DFT results

| Compound | Symmetry | Case | Functional | Remark | Result |
|---|---|---|---|---|---|
| U2AsPS2 | P4/nmm | 1 + 1 superlattice | LDA | - | density of states within about 0.4 eV of the Fermi level 1.700 states/eV per atom; spin polarisation near the Fermi level 58.64 %; largest spin moment on one atom 1.746 μB |
| LuScCu2Si2 | P-3m1 | superlattice, 1/1 stacking | WC | - | density of states within about 0.4 eV of the Fermi level 0.440 states/eV per atom |
| In8BiSb | P-3m1 | superlattice, 2/2 stacking | PBEsol | doubtful: differences from other cells or methods may come from unequal k-meshes, smearings or other settings | density of states within about 0.4 eV of the Fermi level 0.455 states/eV per atom |
| Fe4Pt6CoNi | P4/mmm | superlattice, 2/2 stacking | HSE06 | - | density of states within about 0.4 eV of the Fermi level 0.424 states/eV per atom; spin polarisation near the Fermi level -49.15 %; largest spin moment on one atom 3.496 μB |